SiFI<sub>2</sub>* dissociation to SiFI* + I* on Si-terminated IrSi(011) (cell axes ordered b < a < c) | harmonic transition-state theory on optB88-vdW//rev-vdW-DF2 (remark: the same calculation in rev-vdW-DF2 missed its lab check on barriers; the saddle has no imaginary mode on a rigid slab) | log10(k<sub>1</sub>/s⁻¹), forward step, T = 200 °C 11.4 | log10(k<sub>1</sub>/s⁻¹), forward step, T = 300 °C 11.5 | log10(k<sub>1</sub>/s⁻¹), forward step, T = 400 °C 11.7 | log10 of the reverse rate coefficient in s⁻¹ per surface site at 300 °C, for unit coverages of the reacting species 5.8
RuO(OH)* dissociation into RuO* and OH* on Ru(10-15) | harmonic transition-state theory on rev-vdW-DF2 (remark: this method missed its lab check on barriers; the barrier may be too low, as DFT didn't follow the whole path) | log10(k<sub>1</sub>/s⁻¹), forward step, T = 200 °C 9.7 | log10(k<sub>1</sub>/s⁻¹), forward step, T = 300 °C 10.3 | log10(k<sub>1</sub>/s⁻¹), forward step, T = 400 °C 10.6 | log10 of the reverse rate coefficient in s⁻¹ per surface site at 300 °C, for unit coverages of the reacting species 6.1
decomposition of an adsorbed EtCp ligand to adsorbed cyclo[C(CHCH<sub>3</sub>)CHCHCHCH] and adsorbed H on Co(0001) | harmonic transition-state theory on rev-vdW-DF2 (remark: this method missed its lab check on barriers) | log10(k<sub>1</sub>/s⁻¹), forward step, T = 200 °C 9.5 | log10(k<sub>1</sub>/s⁻¹), forward step, T = 300 °C 10.0 | log10(k<sub>1</sub>/s⁻¹), forward step, T = 400 °C 10.5 | log10 of the reverse rate coefficient in s⁻¹ per surface site at 300 °C, for unit coverages of the reacting species 7.8
the reaction CH3CH(CH3)NCH* → CH3CH(CH3)NC* + H* on Ni(111) | harmonic transition-state theory on optB88-vdW//rev-vdW-DF2 (remark: the same calculation in rev-vdW-DF2 missed its lab check on barriers) | log10(k<sub>1</sub>/s⁻¹), forward step, T = 200 °C 6.6 | log10(k<sub>1</sub>/s⁻¹), forward step, T = 300 °C 7.8 | log10(k<sub>1</sub>/s⁻¹), forward step, T = 400 °C 8.7 | log10 of the reverse rate coefficient in s⁻¹ per surface site at 300 °C, for unit coverages of the reacting species 4.2
reaction Rh(MeCp)(chd)* + O* → Rh(cyclo[C(CH2)CHCHCHCH])(chd)* + OH* on Rh(211), chd: 1,3-cyclohexadiene | harmonic transition-state theory on rev-vdW-DF2 (remark: this method missed its lab check on barriers) | log10 of the forward rate constant in site⁻¹ s⁻¹ at 200 °C and unit coverages 4.4 | log10 of the forward rate constant in site⁻¹ s⁻¹ at 300 °C and unit coverages 5.8 | log10 of the forward rate constant in site⁻¹ s⁻¹ at 400 °C and unit coverages 6.8
dissociation step *CHCHCCHCH → *CHCHC + *C<sub>2</sub>H<sub>2</sub> on the Al-terminated (001) facet of theta-phase CuAl<sub>2</sub> | harmonic transition-state theory on r2SCAN+rVV10//rev-vdW-DF2 (remark: the same calculation in rev-vdW-DF2 missed its lab check on barriers; a much lower path may exist) | log10(k<sub>1</sub>/s⁻¹), forward step, T = 200 °C -1.6 | log10(k<sub>1</sub>/s⁻¹), forward step, T = 300 °C 0.9 | log10(k<sub>1</sub>/s⁻¹), forward step, T = 400 °C 2.7 | log10 of the reverse rate coefficient in s⁻¹ per surface site at 300 °C, for unit coverages of the reacting species 6.7
CH<sub>3</sub>CH<sub>2</sub>C* → CH<sub>3</sub>CHC* + H* on the Mo/N-terminated β-Mo<sub>2</sub>N(001) surface | harmonic transition-state theory on rev-vdW-DF2 (remark: this method missed its lab check on barriers) | log10(k<sub>1</sub>/s⁻¹), forward step, T = 200 °C 10.4 | log10(k<sub>1</sub>/s⁻¹), forward step, T = 300 °C 10.9 | log10(k<sub>1</sub>/s⁻¹), forward step, T = 400 °C 11.3 | log10 of the reverse rate coefficient in s⁻¹ per surface site at 300 °C, for unit coverages of the reacting species 7.8
Al(acac)Cl* → AlCl* + acac* on the Al/Ni-terminated NiAl(110) surface, acac: acetylacetonate | harmonic transition-state theory on r2SCAN+rVV10//rev-vdW-DF2 (remark: the same calculation in rev-vdW-DF2 missed its lab check on barriers) | log10(k<sub>1</sub>/s⁻¹), forward step, T = 200 °C -5.0 | log10(k<sub>1</sub>/s⁻¹), forward step, T = 300 °C -1.8 | log10(k<sub>1</sub>/s⁻¹), forward step, T = 400 °C 0.4 | log10 of the reverse rate coefficient in s⁻¹ per surface site at 300 °C, for unit coverages of the reacting species 7.0
CoI* dissociation to Co* and I* on the Si-terminated CoSi<sub>2</sub>(111) surface | harmonic transition-state theory on RPBE//rev-vdW-DF2 | log10(k<sub>1</sub>/s⁻¹), forward step, T = 200 °C 7.9 | log10(k<sub>1</sub>/s⁻¹), forward step, T = 300 °C 8.6 | log10(k<sub>1</sub>/s⁻¹), forward step, T = 400 °C 9.1 | log10 of the reverse rate coefficient in s⁻¹ per surface site at 300 °C, for unit coverages of the reacting species 8.6
the reaction CCHC(C)O* + O* → CCC(C)O* + OH* on Mo(110) | harmonic transition-state theory on r2SCAN+rVV10//rev-vdW-DF2 (remark: the same calculation in rev-vdW-DF2 missed its lab check on barriers) | log10 of the forward rate constant in site⁻¹ s⁻¹ at 200 °C and unit coverages -8.0 | log10 of the forward rate constant in site⁻¹ s⁻¹ at 300 °C and unit coverages -4.3 | log10 of the forward rate constant in site⁻¹ s⁻¹ at 400 °C and unit coverages -1.7 | log10 of the reverse rate coefficient in s⁻¹ per surface site at 300 °C, for unit coverages of the reacting species 5.3
*CH<sub>2</sub>NH → *CH<sub>2</sub>N + *H on the Co/Si-terminated CoSi(100) facet | harmonic transition-state theory on RPBE//rev-vdW-DF2 | log10(k<sub>1</sub>/s⁻¹), forward step, T = 200 °C 0.2 | log10(k<sub>1</sub>/s⁻¹), forward step, T = 300 °C 2.5 | log10(k<sub>1</sub>/s⁻¹), forward step, T = 400 °C 4.2 | log10 of the reverse rate coefficient in s⁻¹ per surface site at 300 °C, for unit coverages of the reacting species 6.6 | log10 of the reactive sticking probability at 300 °C -5.3
elementary step Al(CH<sub>3</sub>)<sub>3</sub>F* + * → Al(CH<sub>3</sub>)<sub>3</sub>* + F* on RuAl(100) with Al termination | harmonic transition-state theory on optB88-vdW//rev-vdW-DF2 (remark: the same calculation in rev-vdW-DF2 missed its lab check on barriers) | log10(k<sub>1</sub>/s⁻¹), forward step, T = 200 °C 8.9 | log10(k<sub>1</sub>/s⁻¹), forward step, T = 300 °C 9.7 | log10(k<sub>1</sub>/s⁻¹), forward step, T = 400 °C 10.2 | log10 of the reverse rate coefficient in s⁻¹ per surface site at 300 °C, for unit coverages of the reacting species 10.1
elementary step WO<sub>2</sub>Cl<sub>2</sub>* + * → WO<sub>2</sub>Cl* + Cl* on tetragonal WSi<sub>2</sub>(112) with Si termination | harmonic transition-state theory on RPBE//rev-vdW-DF2 (remark: it probably has a faster way to split) | log10(k<sub>1</sub>/s⁻¹), forward step, T = 200 °C 7.9 | log10(k<sub>1</sub>/s⁻¹), forward step, T = 300 °C 8.8 | log10(k<sub>1</sub>/s⁻¹), forward step, T = 400 °C 9.4 | log10 of the reverse rate coefficient in s⁻¹ per surface site at 300 °C, for unit coverages of the reacting species -1.0 | log10 of the reactive sticking probability at 300 °C 0.0
Pt(CH<sub>2</sub>CHCH<sub>2</sub>)<sub>2</sub>* → Pt(CH<sub>2</sub>CHCH<sub>2</sub>)* + CH<sub>2</sub>CHCH<sub>2</sub>* over the Si-terminated (011) facet of PtSi (b < a < c) | harmonic transition-state theory on r2SCAN+rVV10//rev-vdW-DF2 (remark: the same calculation in rev-vdW-DF2 missed its lab check on barriers) | log10(k<sub>1</sub>/s⁻¹), forward step, T = 200 °C 7.2 | log10(k<sub>1</sub>/s⁻¹), forward step, T = 300 °C 8.3 | log10(k<sub>1</sub>/s⁻¹), forward step, T = 400 °C 9.0 | log10 of the reverse rate coefficient in s⁻¹ per surface site at 300 °C, for unit coverages of the reacting species 6.0 | log10 of the reactive sticking probability at 300 °C 0.0
SiH<sub>2</sub>I* → SiHI* + H* on C49 TiSi<sub>2</sub>(021) (Si-terminated, a < c < b setting) | harmonic transition-state theory on optB88-vdW//rev-vdW-DF2 (remark: the same calculation in rev-vdW-DF2 missed its lab check on barriers) | log10(k<sub>1</sub>/s⁻¹), forward step, T = 200 °C 9.3 | log10(k<sub>1</sub>/s⁻¹), forward step, T = 300 °C 10.0 | log10(k<sub>1</sub>/s⁻¹), forward step, T = 400 °C 10.5 | log10 of the reverse rate coefficient in s⁻¹ per surface site at 300 °C, for unit coverages of the reacting species 8.2
the reaction C2H4* → 2 CH2* on Si-terminated tetragonal MoSi2(112) | harmonic transition-state theory on RPBE//rev-vdW-DF2 | log10(k<sub>1</sub>/s⁻¹), forward step, T = 200 °C -3.8 | log10(k<sub>1</sub>/s⁻¹), forward step, T = 300 °C -0.8 | log10(k<sub>1</sub>/s⁻¹), forward step, T = 400 °C 1.3 | log10 of the reverse rate coefficient in s⁻¹ per surface site at 300 °C, for unit coverages of the reacting species 0.7 | log10 of the reactive sticking probability at 300 °C -12.2
elementary step CHOH* + * → COH* + H* on Al<sub>3</sub>Ti(110) with Al termination | harmonic transition-state theory on r2SCAN+rVV10//rev-vdW-DF2 (remark: the same calculation in rev-vdW-DF2 missed its lab check on barriers) | log10(k<sub>1</sub>/s⁻¹), forward step, T = 200 °C 8.2 | log10(k<sub>1</sub>/s⁻¹), forward step, T = 300 °C 9.1 | log10(k<sub>1</sub>/s⁻¹), forward step, T = 400 °C 9.7 | log10 of the reverse rate coefficient in s⁻¹ per surface site at 300 °C, for unit coverages of the reacting species 10.3
SiH<sub>3</sub>N(C(CH<sub>3</sub>)(NCH<sub>3</sub>))(CH<sub>3</sub>)* → Me-amd* + SiH<sub>3</sub>* on the Cu(111) surface, Me-amd: N,N'-dimethylacetamidinate | harmonic transition-state theory on RPBE//rev-vdW-DF2 (remark: it probably has a faster way to split; the reactant is unbound in this method, so this means little) | log10(k<sub>1</sub>/s⁻¹), forward step, T = 200 °C 7.4 | log10(k<sub>1</sub>/s⁻¹), forward step, T = 300 °C 8.3 | log10(k<sub>1</sub>/s⁻¹), forward step, T = 400 °C 9.0
elementary step PF<sub>2</sub>* + * → PF* + F* on NiSi<sub>2</sub>(111) with Si termination | harmonic transition-state theory on r2SCAN+rVV10//rev-vdW-DF2 (remark: the same calculation in rev-vdW-DF2 missed its lab check on barriers) | log10(k<sub>1</sub>/s⁻¹), forward step, T = 200 °C 3.8 | log10(k<sub>1</sub>/s⁻¹), forward step, T = 300 °C 5.3 | log10(k<sub>1</sub>/s⁻¹), forward step, T = 400 °C 6.4 | log10 of the reverse rate coefficient in s⁻¹ per surface site at 300 °C, for unit coverages of the reacting species -3.5
dissociation AlH<sub>2</sub>(acac)* → AlH<sub>2</sub>* + acac* on the Al/Co-terminated CoAl(110) surface, acac: acetylacetonate | harmonic transition-state theory on r2SCAN+rVV10//rev-vdW-DF2 (remark: the same calculation in rev-vdW-DF2 missed its lab check on barriers; a much lower path may exist; the slab's lower magnetic state isn't used) | log10(k<sub>1</sub>/s⁻¹), forward step, T = 200 °C -8.6 | log10(k<sub>1</sub>/s⁻¹), forward step, T = 300 °C -5.2 | log10(k<sub>1</sub>/s⁻¹), forward step, T = 400 °C -2.7 | log10 of the reverse rate coefficient in s⁻¹ per surface site at 300 °C, for unit coverages of the reacting species 4.9 | log10 of the reactive sticking probability at 300 °C 0.0
decomposition of surface-bound CH<sub>2</sub>N to surface-bound HCN and hydrogen adatom on Ir(111) | harmonic transition-state theory on RPBE//rev-vdW-DF2 (remark: the saddle is mainly another motion than the bond's breaking) | log10(k<sub>1</sub>/s⁻¹), forward step, T = 200 °C 3.2 | log10(k<sub>1</sub>/s⁻¹), forward step, T = 300 °C 4.9 | log10(k<sub>1</sub>/s⁻¹), forward step, T = 400 °C 6.1 | log10 of the reverse rate coefficient in s⁻¹ per surface site at 300 °C, for unit coverages of the reacting species 5.6
SiFI3(ads) → SiI3(ads) + F(ads) on Si-terminated TaSi2(10-12) | harmonic transition-state theory on optB88-vdW//rev-vdW-DF2 (remark: the same calculation in rev-vdW-DF2 missed its lab check on barriers; the path may rise further; only an estimate, as no saddle converged; further bonds break past the saddle) | log10(k<sub>1</sub>/s⁻¹), forward step, T = 200 °C 7.6 | log10(k<sub>1</sub>/s⁻¹), forward step, T = 300 °C 8.4 | log10(k<sub>1</sub>/s⁻¹), forward step, T = 400 °C 9.0 | log10 of the reverse rate coefficient in s⁻¹ per surface site at 300 °C, for unit coverages of the reacting species 0.8 | log10 of the reactive sticking probability at 300 °C -2.6
CH<sub>2</sub>NH<sub>2</sub>_ad → CHNH<sub>2</sub>_ad + H_ad on RhSi(011) (MnP-type, Si-terminated, axes b < a < c) | harmonic transition-state theory on rev-vdW-DF2 (remark: this method missed its lab check on barriers) | log10(k<sub>1</sub>/s⁻¹), forward step, T = 200 °C 6.6 | log10(k<sub>1</sub>/s⁻¹), forward step, T = 300 °C 7.9 | log10(k<sub>1</sub>/s⁻¹), forward step, T = 400 °C 8.7 | log10 of the reverse rate coefficient in s⁻¹ per surface site at 300 °C, for unit coverages of the reacting species 9.7
reaction Ru(Me-amd)2* → Ru(Me-amd)* + Me-amd* on Ru/Si-terminated CsCl-type RuSi(110), Me-amd: N,N'-dimethylacetamidinate | harmonic transition-state theory on rev-vdW-DF2 (remark: this method missed its lab check on barriers; the barrier may be far too high, as the path may not begin at the reactant's lowest pose) | log10(k<sub>1</sub>/s⁻¹), forward step, T = 200 °C 2.4 | log10(k<sub>1</sub>/s⁻¹), forward step, T = 300 °C 4.5 | log10(k<sub>1</sub>/s⁻¹), forward step, T = 400 °C 5.9 | log10 of the reverse rate coefficient in s⁻¹ per surface site at 300 °C, for unit coverages of the reacting species 8.5